First-principles data

Calculations on a S substitutional in Si (charge q = 0, n_def = 1×10²⁰ cm⁻³) with r2SCAN + T-matrix and Boltzmann transport (remark: this method missed its lab check; rough, as its electronic state depends on the k-points; sensitive to a small gap between the defect's levels) yield a phonon heat conductivity at a temperature of 200 K of 79.0 W/m-K, a phonon heat conductivity at a temperature of 400 K of 47.6 W/m-K and a phonon heat conductivity at a temperature of 600 K of 35.1 W/m-K. With r2SCAN+rVV10//rev-vdW-DF2, we obtain for the reaction Cu(dmap)2* → Cu(CH3N(CH3)CH2CH(CH2)O)(dmap)* + H* on Al-terminated θ-CuAl2(001) precovered with 1.6 dmap per nm² (1.83 nm² cell, dmap: 1-dimethylamino-2-propoxide) (remark: the same calculation in rev-vdW-DF2 missed its lab check on clean surfaces' barriers; the surface itself rearranges; the layer rearranges into a higher form than its reference, and a lower one may exist) an apparent activation energy relative to the gas-phase reactant of -1.30 eV. Calculations on the band of the antisymmetric deformation of CH3 bonded to Al (2 modes per cell) at the reacting site before the step O-AlMe(OiPr)* + H2O → O-Al(OH)(OiPr)* + CH4 (earlier: AlMe2(OiPr) monomer binds at O-H and loses Me as CH4) on InGaZnO4 (amorphous, surface OH: 6.9 nm⁻²) (1.2 nm² surface cell) with r2SCAN+rVV10 (remark: such values missed their lab check in r2SCAN+rVV10; one small patch, and a learned potential made the glass) yield an intensity-weighted band centre (harmonic) of 1445 cm^-1 and a harmonic frequency ω of the deuterated analog (D for H) of 1043 cm^-1. Calculations on single Cs atom on suspended single-layer GaS with one V_S in the top face (at the highest point of the minimum-energy path through the sheet) with r2SCAN+rVV10 yield an energy required to deform the sheet of 5.10 eV. Calculations on gaseous HfCl2(OMe) (name: dichloro(methoxo)hafnium) with G0W0@ωB97X-D3(BJ)//ωB97X-D3(BJ) (remark: not checked against measurements) yield an electron binding energy of occupied level 1, numbered downward from the highest with degenerate levels taken together of 7.4 eV, an electron binding energy of occupied level 2, numbered downward from the highest with degenerate levels taken together of 11.5 eV, an electron binding energy of occupied level 3, numbered downward from the highest with degenerate levels taken together of 11.7 eV, an electron binding energy of occupied level 4, numbered downward from the highest with degenerate levels taken together of 11.7 eV, an electron binding energy of occupied level 5, numbered downward from the highest with degenerate levels taken together of 12.0 eV and an electron binding energy of occupied level 6, numbered downward from the highest with degenerate levels taken together of 12.1 eV. Calculations on the reaction HF(g) → F(surface) + 1/2 H2(g) on Cu(100) slab, initially bare, with F surface coverage of 1.0 atoms per square nanometre (1.01 nm² supercell) with r2SCAN+rVV10 (remark: this method missed its lab check) yield an average ΔE of reaction over the coverage range from zero to the present coverage of -0.50 eV. With r2SCAN meta-GGA, we obtain for a vacancy on the N sublattice in h-BN (N↑ − N↓ equivalent to 1 μB at q = 0 and 0 μB at q = -1) (remark: such values missed their lab check) a relaxation energy in charge state 0, from the equilibrium geometry of charge state -1 of 0.76 eV, a Huang–Rhys factor on the q = 0 potential energy surface, starting from the q = -1 structure of 17, a ħΩ (charge 0, 0/-1 configuration coordinate) of 39 meV, a relaxation energy in charge state -1, from the equilibrium geometry of charge state 0 of 0.58 eV, a Huang–Rhys factor on the q = -1 potential energy surface, starting from the q = 0 structure of 13 and a ħΩ (charge -1, 0/-1 configuration coordinate) of 37 meV. With r2SCAN with half a core hole, we obtain for the O atom (of those within 4 Å) whose 1s level changes most at an O vacancy (charge 0) in amorphous-phase Ga2O3 (remark: such values missed their lab check; a learned potential made the glass; some sites include a lasting rearrangement of the glass) a mean change in the oxygen K-edge X-ray absorption onset energy of the same atom on introducing the defect (33 sites) of -0.41 eV, a shift of the O K-edge absorption threshold with respect to the same atom in the absence of the defect, minimum across 33 sites of -1.25 eV, a displacement of the oxygen K-edge absorption threshold energy from the same atom's defect-free value, maximum over 33 sites of 0.74 eV, a spread (1 s.d.) of the X-ray absorption onset shift at the oxygen K edge among 33 sites of 0.45 eV and an averaged shift in the absorption threshold energy of the O K edge relative to the same atom without the defect, 28 sites bonded to 3 Ga of -0.37 eV. Calculations on a defect pair of Hf at the Al position and Hf at the Al position in AlN (in the q = -2 charge state) with r2SCAN meta-GGA yield a q_Bader(Al) averaged over 2 atoms 3.2 Å from the defect center of 2.38 e, a q_Bader(N) averaged over 2 atoms 3.3 Å from the defect center of -2.43 e, a q_Bader(N) averaged over 2 atoms 3.5 Å from the defect center of -2.31 e, a Q_Al (Bader, single atom at r = 4.0 Å from the defect centre) of 2.40 e and a Q_Al (Bader, single atom at r = 4.2 Å from the defect centre) of 2.39 e. Calculations on a defect pair of Ge at the Si position and F at the C position in 4H-SiC (P63mc, #186) (4H polytype, charge 0, spin 1/2, on the hexagonal site of Si and the quasi-cubic site of C, about C1 symmetry, nucleus: Si with 4 C at 1.89 to 1.90 Å, 2.66 Å from the atom with the most spin) with PBEsol on HSE06 geometries (remark: the isotropic part lacks core polarization) yield an A_iso(²⁹Si) of -19.6 MHz and an A_dip(²⁹Si) (A∥ = A_iso + 2A_dip) of -2.14 MHz. With r2SCAN meta-GGA, we obtain for diffusion of interstitial B in Ni2Si (Pnma, #62) (B at the maximum of the energy profile for [010] diffusion, with 4 Ni and 2 Si as neighbors) a closest B-Ni contact of 1.89 Å, a closest B-Si contact of 1.97 Å, a distance from B to the nearest ideal Si lattice site of 1.61 Å and a site-to-site distance d for the B jump of 1.85 Å. With LDA on r2SCAN+rVV10 geometries, we obtain for the TiN/o-ZrO2/TiN stack in short circuit ((001)-oriented Pca2_1 film, Ti-terminated (111) electrodes) (8 cation planes thick, rock-salt TiN strained to fit the film, abrupt single-domain model, polarization counted from cubic fluorite, with 1/2 O added for each outermost cation at its top interface, polarized toward the top interface) (remark: the same calculation in HSE06 missed its lab check) a conduction-band offset from the electrode Fermi level (P away from the interface) of 0.75 eV, a Schottky barrier for electrons ΦBn (P toward the contact) of 0.30 eV, a Schottky barrier for holes ΦBp (P away from the contact) of 3.06 eV and a φBp at the interface where P points from the film into the electrode of 3.51 eV.